First-principles data

| Formula | Method | Remark | Result |
|---|---|---|---|
| PdPb2 on a 4H-SiC(0001) substrate | r2SCAN with HSE06 band edges | this method failed its lab check | electron injection barrier 1.39 eV; hole injection barrier 1.75 eV |
| cubic HfW2(110)/cubic Cs2PbCl6(110) | r2SCAN+rVV10 with HSE06 band edges | this method failed a lab check: a barrier's change between two metals on one substrate | electron injection barrier 0.35 eV; hole injection barrier 2.07 eV |
| TaN(10-11) [P-6m2]/tetragonal CaHCl(001) | r2SCAN+rVV10 with HSE06 band edges | this method failed a lab check: a barrier's change between two metals on one substrate | electron injection barrier 0.60 eV; hole injection barrier 4.33 eV |
| RhIn on a CdS(10-10) substrate | r2SCAN with HSE06 band edges | this method failed its lab check | electron injection barrier 0.26 eV; hole injection barrier 1.90 eV |
| hexagonal Nb2GaC(0001)/InSe(0001) [P-6m2] | r2SCAN+rVV10 with HSE06 band edges | this method failed a lab check: a barrier's change between two metals on one substrate | electron injection barrier 0.54 eV; hole injection barrier 0.56 eV |
| Ta2O5(100) covered by Fe(110) | r2SCAN+rVV10 with HSE06 band edges | - | electron injection barrier 1.09 eV |
| cubic YSb(100)/tetragonal BAsO4(100) | r2SCAN+rVV10 with HSE06 band edges | this method failed a lab check: a barrier's change between two metals on one substrate | electron injection barrier 0.34 eV; hole injection barrier 6.41 eV |
| Y5Si3 on a Si(001) substrate, with segregated As | r2SCAN with HSE06 band edges | this method failed its lab check | electron injection barrier 0.17 eV; hole injection barrier 0.95 eV |